Calculated properties

DFT (r2SCAN) predicts that SrO in P63/mmc (started as P63/mmc) has a total energy with respect to the NaCl-type structure of 86.30 meV per atom.